Computed values

We ran r²SCAN+SOC on trigonal F9Mg2SnTl3 (P-3m1) and found that its magnitude of the valence-band spin splitting is 0.00 meV, its valence-band linear Rashba/Dresselhaus spin-splitting coefficient is 0.00 eV Å, its CB spin splitting is 0.00 meV and its spin-splitting coefficient αCB is 0.00 eV Å. We ran r²SCAN+SOC on Cs2ZrI2Br4 (I4/mmm) and found that its magnitude of the valence-band spin splitting is 0.00 meV, its valence-band linear Rashba/Dresselhaus spin-splitting coefficient is 0.00 eV Å, its CB spin splitting is 0.00 meV and its spin-splitting coefficient αCB is 0.00 eV Å. When tetragonal KLaNaNbO5 (P4/nmm) is calculated with r²SCAN+SOC, the magnitude of the valence-band spin splitting is 0.00 meV, the valence-band linear Rashba/Dresselhaus spin-splitting coefficient is 0.00 eV Å, the CB spin splitting is 0.00 meV and the spin-splitting coefficient αCB is 0.00 eV Å. When hexagonal BaCaSn (P6_3mc) is calculated with r²SCAN+SOC, the magnitude of the valence-band spin splitting is 63 meV, the CB spin splitting is 0.00 meV and the spin-splitting coefficient αCB is 0.24 eV Å. When triclinic C18H14ClN3 (P-1) is calculated with r²SCAN+SOC, the magnitude of the valence-band spin splitting is 0.00 meV, the valence-band linear Rashba/Dresselhaus spin-splitting coefficient is 0.00 eV Å, the CB spin splitting is 0.00 meV and the spin-splitting coefficient αCB is 0.00 eV Å. When tetragonal NaO10Te4Y (P4_2/nbc) is calculated with r²SCAN+SOC, the magnitude of the valence-band spin splitting is 0.00 meV, the valence-band linear Rashba/Dresselhaus spin-splitting coefficient is 0.00 eV Å, the CB spin splitting is 0.00 meV and the spin-splitting coefficient αCB is 0.00 eV Å. We ran r²SCAN+SOC on tetragonal TaOF3 (tantalum oxytrifluoride) (P4_2/mnm) and found that its magnitude of the valence-band spin splitting is 0.00 meV, its valence-band linear Rashba/Dresselhaus spin-splitting coefficient is 0.00 eV Å, its CB spin splitting is 0.00 meV and its spin-splitting coefficient αCB is 0.00 eV Å. We ran r²SCAN+SOC on triclinic C8H6N2O2 (P-1) and found that its magnitude of the valence-band spin splitting is 0.00 meV, its valence-band linear Rashba/Dresselhaus spin-splitting coefficient is 0.00 eV Å, its CB spin splitting is 0.00 meV and its spin-splitting coefficient αCB is 0.00 eV Å.